Simulation summary

Task: estimate the HSE06 result for a (110)-oriented BaAg2SiSe2Te2 surface (space group Fmm2) (film thickness 7.3 Å).
Answer: VBM depth below vacuum 5.80 eV